First-principles data

At the BEEF-vdW level, a neutral Ir-on-As antisite in IrAsTe (space group P213) (48-atom cell, from the pure elements) (remark: doubtful: it includes the strain energy of another functional's geometry) shows a formation enthalpy of 2.55 eV.
According to r²SCAN+rVV10, the neutral Al vacancy (next to 10 Al and 2 Ti) in TiAl7 (space group Fm-3m) (32-atom cell, Ti-rich) (remark: doubtful: it includes the strain energy of another functional's geometry) has a formation enthalpy of 0.83 eV.
According to DFT (PBEsol), the neutral Ca vacancy in RbCaCl3 (space group R3c) (40-atom cell, from the pure elements) has a formation enthalpy of 9.76 eV.
According to rev-vdW-DF2, the neutral Ga vacancy (10-fold site) in CaPdGa11 (space group P-1) (26-atom cell, from the pure elements) (remark: doubtful: it includes the strain energy of another functional's geometry) has a formation enthalpy of -0.29 eV.
According to rVV10, a neutral F vacancy (site 1 of 6) in CaSb2F12 (space group C2) (45-atom cell, from the pure elements) has a formation enthalpy of 4.32 eV.
At the r2SCAN meta-GGA level, a neutral native Hf interstitial in HfTi3N (space group Pmn21) (30-atom cell, from the pure elements) shows a formation enthalpy of 3.38 eV.
At the MACE-MPA-0+D3(BJ) (machine-learned potential) level, a neutral Sn-on-Pt antisite (next to 6 Se) in SnPt2S2Se4 (space group Cm) (36-atom cell, from the pure elements) shows a formation enthalpy of 0.12 eV.
At the DFT (PBEsol) level, the neutral Co vacancy (6-fold site) in Y3Co7Ni2 (space group C2/m) (36-atom cell, from the pure elements) (remark: doubtful: it relaxed to a cell whose proportions differ from the given one's by over 8%) shows a formation enthalpy of 1.63 eV.
At the r²SCAN+SOC level, a neutral Sc-on-Ga antisite in Y2ScGaN4 (space group C2/m) (32-atom cell, from the pure elements) shows a formation enthalpy of -4.32 eV.
According to MS0, a neutral native F interstitial in CaAgF4 (space group C2/c) (24-atom cell, from the pure elements) (remark: doubtful: it includes the strain energy of another functional's geometry) has a formation enthalpy of -1.26 eV.
At the MACE-MPA-0 (machine-learned potential) level, the neutral Ge vacancy in BaPdGe2 (space group R-3m) (52-atom cell, from the pure elements) shows a formation enthalpy of 1.14 eV.
According to DFT (PBEsol), a neutral Mg-on-In antisite in Mg9In2Al (space group P4/mmm) (48-atom cell, from the pure elements) has a formation enthalpy of 0.48 eV.
At the HSE06 hybrid DFT level, a neutral Ge-on-Si antisite (site 2 of 8) in Sn3Ge3Si8 (space group P1) (42-atom cell, from the pure elements) (remark: doubtful: it includes the strain energy of another functional's geometry) shows a formation enthalpy of -0.06 eV.
According to HSE06 hybrid DFT, a neutral La vacancy (site 2 of 2) in La8Ge5As (space group I-4) (28-atom cell, from the pure elements) (remark: doubtful: it includes the strain energy of another functional's geometry) has a formation enthalpy of 2.94 eV.
At the r²SCAN+D3(BJ) level, a neutral Sb-on-Te antisite (next to 3 Bi) in Bi2Sb2SeTe5 (space group C2/m) (40-atom cell, from the pure elements) (remark: doubtful: it includes the strain energy of another functional's geometry) shows a formation enthalpy of 1.09 eV.
At the SevenNet-l3i5 (machine-learned potential) level, a neutral Mn-on-Rh antisite in TaMnIrRh (space group I-4m2) (32-atom cell, from the pure elements) shows a formation enthalpy of 1.26 eV.
At the HSE06 hybrid DFT level, the neutral Al vacancy (next to 4 P) in Al8P6AsSb (space group Amm2) (32-atom cell, from the pure elements) (remark: doubtful: it includes the strain energy of another functional's geometry) shows a formation enthalpy of 6.07 eV.
According to DFT (PBEsol), a neutral Pd vacancy (site 2 of 2) in ZrPd6Zn (space group P4/mmm) (32-atom cell, from the pure elements) has a formation enthalpy of 1.84 eV.
At the r2SCAN meta-GGA level, a neutral Ge vacancy in Cu2HgGeSe2Te2 (space group Fmm2) (32-atom cell, from the pure elements) shows a formation enthalpy of 1.71 eV.
At the r2SCAN meta-GGA level, the neutral Ir vacancy (site 1 of 3) in La4Ir3Cu (space group Pmm2) (32-atom cell, from the pure elements) shows a formation enthalpy of 1.00 eV.
At the DFT (PBEsol) level, the neutral Pt vacancy (next to 4 Fe, 6 Ni and 2 Pt) in Fe2Pt3Ni3 (space group F222) (32-atom cell, from the pure elements) (remark: doubtful: it relaxed to a cell whose proportions differ from the given one's by over 8%) shows a formation enthalpy of 2.16 eV.
At the r²SCAN+SOC level, the neutral Ga vacancy (site 1 of 3) in In4Ga3AlAs8 (space group Pm) (32-atom cell, from the pure elements) (remark: doubtful: it includes the strain energy of another functional's geometry) shows a formation enthalpy of 3.66 eV.
According to PET-OMat-S (machine-learned potential), the neutral Si vacancy (8-fold site) in TiCo6Si5 (space group P2/m) (48-atom cell, from the pure elements) has a formation enthalpy of 0.31 eV.
According to PET-OMat-S (machine-learned potential), the neutral Sb vacancy in Ni5Ga2Sb (space group I4/mmm) (32-atom cell, from the pure elements) has a formation enthalpy of 2.24 eV.
According to rVV10, a neutral N interstitial in CaNiRuGe2 (space group I-4m2) (25-atom cell, from the pure elements) (remark: doubtful: it includes the strain energy of another functional's geometry) has a formation enthalpy of 0.88 eV.
At the r2SCAN meta-GGA level, the neutral Ni vacancy (next to 8 Co and 4 Ni) in Co4Ni3Ag (space group P2/m) (32-atom cell, from the pure elements) shows a formation enthalpy of 1.90 eV.
At the r²SCAN+D3(BJ) level, a neutral Ga-on-P antisite (next to 2 Ga and 2 In) in InGa2P3 (space group P2) (24-atom cell, from the pure elements) (remark: doubtful) shows a formation enthalpy of 2.30 eV.
According to PET-OMat-S (machine-learned potential), the neutral Si vacancy in TiIrSi (space group Pnma) (24-atom cell, from the pure elements) has a formation enthalpy of 3.16 eV.
According to r2SCAN meta-GGA, a neutral Te-on-Ge antisite in Ca2SnGeTe4 (space group P2/m) (32-atom cell, from the pure elements) has a formation enthalpy of 1.40 eV.
According to DFT-LDA, a neutral Te interstitial in Zn5SSe2Te2 (space group Cm) (30-atom cell, from the pure elements) (remark: doubtful: it includes the strain energy of another functional's geometry) has a formation enthalpy of 2.13 eV.
At the r2SCAN meta-GGA level, a neutral Ge vacancy (site 3 of 12) in Sn3Ge12Si (space group Pm) (32-atom cell, from the pure elements) shows a formation enthalpy of 1.78 eV.
At the HSE06 hybrid DFT level, a neutral V-on-Ti antisite in Ta3TiVC5 (space group R3m) (40-atom cell, from the pure elements) (remark: doubtful: it includes the strain energy of another functional's geometry) shows a formation enthalpy of 1.36 eV.